Computed values

crystal & theory & remark & result \\
\hline
Pt2Ga3 on AlGaN2(000-1) & r²SCAN with HSE06 band edges & this method failed its lab check & n-type Schottky barrier 1.91 eV; p-type Schottky barrier 2.28 eV \\
niobium trialuminide contact to zinc oxide (10-10) & r²SCAN with HSE06 band edges & this method failed its lab check & n-type Schottky barrier -0.45 eV; p-type Schottky barrier 2.95 eV \\
iridium(111)/lithium oxide (111) (antifluorite structure) interface & r²SCAN+rVV10 with HSE06 band edges & - & n-type Schottky barrier 5.32 eV \\
Pnma MoGe2(101) on P-4m2 InGaAs2(100) [zincblende (110)] & r²SCAN+rVV10 with HSE06 band edges & this method failed a lab check: a barrier's change between two metals on one substrate & n-type Schottky barrier -0.34 eV; p-type Schottky barrier 0.90 eV \\